Si jump along O-Si⁴⁺-O around site 25 (Si-O-Si bond angles of 141° and 127°) in Si(110)/SiO₂ interface model D
functional: r²SCAN (VASP, on a learned potential's structure, mesh: 2)
energy after the jump minus energy before: 0.850 eV